DFT results

[SevenNet-0 (machine-learned potential)] Nb3ZrO6 in R-3, #148: formation energy = -2.6 eV/atom
[r²SCAN] Zr2HfC3 in P3m1, #156, -1.6% biaxial strain in the (0001) plane (remark: without LO-TO splitting): highest zone-center phonon frequency = 688 cm-1